Calculated properties

Compound; Symmetry; System; Theory; Remark; Result
BaSn3; P63/mmc; r2SCAN structure; r2SCAN+SOC + Boltzmann transport with a constant mean free path; "the same calculation in r2SCAN missed its lab check; so anisotropic that a polycrystal's value can lie far from the mean"; "Hall carrier density at 295 K from the absolute value of the average Hall coefficient 0.699 ×10²² cm⁻³; carrier Hall mobility normalised to a mean free path of 1 nm at 295 K 4.53 cm2/V·s"
amorphous phase of In-Ga-Zn-O with 3:1:2 cation stoichiometry; -; "O atom (bonded to 1 Ga and 2 Zn; 3.75 Å from the defect) at interstitial H (charge -1; as a hydroxyl; nearest metals Zn at 2.3 Å, In at 2.4 Å, In at 2.7 Å, In at 2.8 Å and In at 3.0 Å)"; LAK on r2SCAN geometries; "such values missed their lab check; a learned potential made the glass; metals trap two of the electrons, and in HSE06 such forms are almost never as stable as charge +1; includes a lasting rearrangement of the glass"; ¹⁷O quadrupole coupling C_Q (eQV_zz/h) -4.62 MHz
amorphous In-Ga-Zn oxide (In:Ga:Zn = 1:2:1); -; "O atom (bonded to 1 In and 2 Ga; 3.41 Å from the defect) at an O vacancy holding one H (charge -1; as H on metal; the missing O was bonded to 1 In, 2 Ga and 1 Zn; nearest metals Zn at 1.8 Å, In at 2.2 Å, Ga at 2.4 Å, Ga at 3.1 Å and Zn at 3.4 Å)"; r2SCAN meta-GGA; "not checked against measurements; a learned potential made the glass; it may ionize in a larger cell; metals trap two of the electrons, and in HSE06 such forms are almost never as stable as charge +1; without the cell's charged background, about 0.2 eV higher per unit of positive charge; with the core hole its sign may differ"; "initial-state oxygen 1s core-electron binding energy minus its mean value in the film without defects 0.21 eV; O 1s BE shift (initial state only, same atom, defective minus pristine) -0.12 eV"
electron-impact polar dissociation of Ru(C2H4) gas to Ru⁻ + C2H4⁺; -; -; B2GP-PLYP-D3(BJ)//ωB97X-D3(BJ); "not checked against measurements; an atom's spin-orbit lowering may be too small"; 0 K thermochemical threshold energy 10.97 eV
isolated Cd⁰–Ba⁰ atom pair; -; lowest electronic state found, spin-unrestricted; scalar-relativistic CCSD(T); "less sure, as one determinant describes the pair poorly; unlike r2SCAN's"; net number of unpaired spins at a separation of 3.25 Å 0.00
SnTaS2; P63/mmc; r2SCAN structure; r2SCAN+SOC; -; vF (Fermi-surface average) 8.75 ×10⁵ m/s
O vacancy with added F near the interface of Al2O3 on GaN(0001); -; 0.8 Å into the amorphous Al2O3 from interface 1, the Ga face, (0001), of GaN against Al2O3; r2SCAN meta-GGA; "one site in one model; shallow levels aren't counted"; stable charge state for EF from EV to EC in GaN 1 e
H/Si(001)-(2×1) (fully covered apart from the reacting sites); -; band of the Ge-Si stretch of SiH3 bonded to Ge (one mode per cell) at the reacting site after the step SiH3CH3(g) → SiH3* + CH3* (at the two atoms of one dimer (bare Ge and bare Ge)), 2.4 nm² cell; r2SCAN+rVV10; the product may have lower forms; "harmonic normal-mode frequency 352 cm⁻¹; ν̃_harm with H replaced by ²H 340 cm⁻¹"